{"compound": "gaseous MoCl5(thf)", "system": "name: pentachloro(tetrahydrofuran)molybdenum", "method": "binary-encounter-Bethe (BEB) theory on G0W0 levels//ωB97X-D3(BJ)", "remark": "not checked against measurements", "total electron-impact ionization cross section at 70 eV [Å²]": 35.3, "total electron-impact ionization cross section at 100 eV [Å²]": 34.1, "total electron-impact ionization cross section at 200 eV [Å²]": 26.7, "total electron-impact ionization cross section at 500 eV [Å²]": 15.5, "total electron-impact ionization cross section at 1000 eV [Å²]": 9.32}
{"compound": "gaseous CH2I2", "system": "name: diiodomethane", "method": "binary-encounter-Bethe (BEB) theory on G0W0 levels//ωB97X-D3(BJ)", "remark": "not checked against measurements", "total electron-impact ionization cross section at 70 eV [Å²]": 13.7, "total electron-impact ionization cross section at 100 eV [Å²]": 12.5, "total electron-impact ionization cross section at 200 eV [Å²]": 9.15, "total electron-impact ionization cross section at 500 eV [Å²]": 5.04, "total electron-impact ionization cross section at 1000 eV [Å²]": 2.97}
{"compound": "gaseous GaMe3(OH2)", "system": "name: aquatrimethylgallium", "method": "binary-encounter-Bethe (BEB) theory on G0W0 levels//ωB97X-D3(BJ)", "remark": "not checked against measurements", "total electron-impact ionization cross section at 70 eV [Å²]": 15.9, "total electron-impact ionization cross section at 100 eV [Å²]": 15.6, "total electron-impact ionization cross section at 200 eV [Å²]": 12.6, "total electron-impact ionization cross section at 500 eV [Å²]": 7.63, "total electron-impact ionization cross section at 1000 eV [Å²]": 4.74}
{"compound": "gaseous Co(CO)2(NO)", "system": "name: dicarbonyl(nitrosyl)cobalt", "method": "binary-encounter-Bethe (BEB) theory on G0W0 levels//ωB97X-D3(BJ)", "remark": "not checked against measurements; spin-contaminated", "total electron-impact ionization cross section at 70 eV [Å²]": 12.7, "total electron-impact ionization cross section at 100 eV [Å²]": 13.2, "total electron-impact ionization cross section at 200 eV [Å²]": 11.8, "total electron-impact ionization cross section at 500 eV [Å²]": 7.77, "total electron-impact ionization cross section at 1000 eV [Å²]": 4.95}
{"compound": "gaseous FeI(CO)", "system": "name: carbonyliodoiron", "method": "binary-encounter-Bethe (BEB) theory on G0W0 levels//ωB97X-D3(BJ)", "remark": "not checked against measurements", "total electron-impact ionization cross section at 70 eV [Å²]": 11.9, "total electron-impact ionization cross section at 100 eV [Å²]": 11.7, "total electron-impact ionization cross section at 200 eV [Å²]": 9.70, "total electron-impact ionization cross section at 500 eV [Å²]": 5.99, "total electron-impact ionization cross section at 1000 eV [Å²]": 3.73}
{"compound": "gaseous pyrazine", "method": "binary-encounter-Bethe (BEB) theory on G0W0 levels//ωB97X-D3(BJ)", "remark": "not checked against measurements", "total electron-impact ionization cross section at 70 eV [Å²]": 12.3, "total electron-impact ionization cross section at 100 eV [Å²]": 12.1, "total electron-impact ionization cross section at 200 eV [Å²]": 9.79, "total electron-impact ionization cross section at 500 eV [Å²]": 5.83, "total electron-impact ionization cross section at 1000 eV [Å²]": 3.55}
{"compound": "gaseous P(iPr)3", "system": "name: triisopropylphosphine", "method": "binary-encounter-Bethe (BEB) theory on G0W0 levels//ωB97X-D3(BJ)", "remark": "not checked against measurements", "total electron-impact ionization cross section at 70 eV [Å²]": 31.4, "total electron-impact ionization cross section at 100 eV [Å²]": 30.1, "total electron-impact ionization cross section at 200 eV [Å²]": 23.3, "total electron-impact ionization cross section at 500 eV [Å²]": 13.4, "total electron-impact ionization cross section at 1000 eV [Å²]": 8.06}
{"compound": "gaseous TeCl(OEt)", "system": "name: chloro(ethoxo)tellurium", "method": "binary-encounter-Bethe (BEB) theory on G0W0 levels//ωB97X-D3(BJ)", "remark": "not checked against measurements", "total electron-impact ionization cross section at 70 eV [Å²]": 16.1, "total electron-impact ionization cross section at 100 eV [Å²]": 15.4, "total electron-impact ionization cross section at 200 eV [Å²]": 12.0, "total electron-impact ionization cross section at 500 eV [Å²]": 6.90, "total electron-impact ionization cross section at 1000 eV [Å²]": 4.15}
{"compound": "gaseous IrI(CO)2", "system": "name: dicarbonyliodoiridium", "method": "binary-encounter-Bethe (BEB) theory on G0W0 levels//ωB97X-D3(BJ)", "remark": "not checked against measurements", "total electron-impact ionization cross section at 70 eV [Å²]": 17.2, "total electron-impact ionization cross section at 100 eV [Å²]": 16.7, "total electron-impact ionization cross section at 200 eV [Å²]": 13.4, "total electron-impact ionization cross section at 500 eV [Å²]": 7.94, "total electron-impact ionization cross section at 1000 eV [Å²]": 4.84}
{"compound": "gaseous MoO2S", "system": "name: dioxosulfidomolybdenum", "method": "binary-encounter-Bethe (BEB) theory on G0W0 levels//ωB97X-D3(BJ)", "remark": "not checked against measurements", "total electron-impact ionization cross section at 70 eV [Å²]": 11.6, "total electron-impact ionization cross section at 100 eV [Å²]": 11.4, "total electron-impact ionization cross section at 200 eV [Å²]": 9.26, "total electron-impact ionization cross section at 500 eV [Å²]": 5.56, "total electron-impact ionization cross section at 1000 eV [Å²]": 3.40}
{"compound": "gaseous In(CF3)2", "system": "name: bis(trifluoromethyl)indium", "method": "binary-encounter-Bethe (BEB) theory on G0W0 levels//ωB97X-D3(BJ)", "remark": "not checked against measurements", "total electron-impact ionization cross section at 70 eV [Å²]": 13.3, "total electron-impact ionization cross section at 100 eV [Å²]": 14.2, "total electron-impact ionization cross section at 200 eV [Å²]": 13.1, "total electron-impact ionization cross section at 500 eV [Å²]": 8.70, "total electron-impact ionization cross section at 1000 eV [Å²]": 5.56}
{"compound": "gaseous TiCl2(NMe2)2", "system": "name: dichlorobis(dimethylamido)titanium", "method": "binary-encounter-Bethe (BEB) theory on G0W0 levels//ωB97X-D3(BJ)", "remark": "not checked against measurements", "total electron-impact ionization cross section at 70 eV [Å²]": 27.7, "total electron-impact ionization cross section at 100 eV [Å²]": 26.8, "total electron-impact ionization cross section at 200 eV [Å²]": 21.2, "total electron-impact ionization cross section at 500 eV [Å²]": 12.4, "total electron-impact ionization cross section at 1000 eV [Å²]": 7.49}
{"compound": "gaseous SbHMe2", "system": "name: hydridodimethylantimony", "method": "binary-encounter-Bethe (BEB) theory on G0W0 levels//ωB97X-D3(BJ)", "remark": "not checked against measurements", "total electron-impact ionization cross section at 70 eV [Å²]": 12.0, "total electron-impact ionization cross section at 100 eV [Å²]": 11.2, "total electron-impact ionization cross section at 200 eV [Å²]": 8.39, "total electron-impact ionization cross section at 500 eV [Å²]": 4.71, "total electron-impact ionization cross section at 1000 eV [Å²]": 2.80}
{"compound": "gaseous SeCl(OMe)", "system": "name: chloro(methoxo)selenium", "method": "binary-encounter-Bethe (BEB) theory on G0W0 levels//ωB97X-D3(BJ)", "remark": "not checked against measurements", "total electron-impact ionization cross section at 70 eV [Å²]": 12.2, "total electron-impact ionization cross section at 100 eV [Å²]": 11.8, "total electron-impact ionization cross section at 200 eV [Å²]": 9.26, "total electron-impact ionization cross section at 500 eV [Å²]": 5.38, "total electron-impact ionization cross section at 1000 eV [Å²]": 3.24}
{"compound": "gaseous Si(tBu)Cl2", "system": "name: (tert-butyl)dichlorosilicon", "method": "binary-encounter-Bethe (BEB) theory on G0W0 levels//ωB97X-D3(BJ)", "remark": "not checked against measurements", "total electron-impact ionization cross section at 70 eV [Å²]": 21.7, "total electron-impact ionization cross section at 100 eV [Å²]": 20.8, "total electron-impact ionization cross section at 200 eV [Å²]": 16.0, "total electron-impact ionization cross section at 500 eV [Å²]": 9.16, "total electron-impact ionization cross section at 1000 eV [Å²]": 5.49}
{"compound": "gaseous Cu(NH2)2", "system": "name: diamidocopper", "method": "binary-encounter-Bethe (BEB) theory on G0W0 levels//ωB97X-D3(BJ)", "remark": "not checked against measurements", "total electron-impact ionization cross section at 70 eV [Å²]": 9.50, "total electron-impact ionization cross section at 100 eV [Å²]": 9.64, "total electron-impact ionization cross section at 200 eV [Å²]": 8.44, "total electron-impact ionization cross section at 500 eV [Å²]": 5.56, "total electron-impact ionization cross section at 1000 eV [Å²]": 3.58}